DFT results

crystal, symmetry, theory, density of electronic states g(E) within roughly 0.4 eV on either side of the Fermi level [states/eV per atom]
In7As2Sb5, "C2/m, monoclinic", hybrid DFT (HSE06), 0.440